Simulation summary

We ran scalar-relativistic r2SCAN on an isolated pair of neutral Cr and Ge atoms (lowest electronic state found, spin-unrestricted) and found that its expectation value of the S² operator with the atoms 2 Å apart is 7.01 and its expectation value of the S² operator with the atoms 2.2 Å apart is 6.82.
We ran DD-RSH-CAM on a Ta dopant on a Zn site (Ta_Zn) in zincblende zinc selenide and found that its nearest-neighbour distance d_NN of Ta (neighbour: Se), charge +3 is 2.40 Å, its Ta off-site displacement, q = +3 is 0.06 Å, its nearest-neighbour distance d_NN of Ta (neighbour: Se), charge +2 is 2.45 Å, its Ta off-site displacement, q = +2 is 0.05 Å, its nearest-neighbour distance d_NN of Ta (neighbour: Se), charge +1 is 2.52 Å and its Ta off-site displacement, q = +1 is 0.04 Å.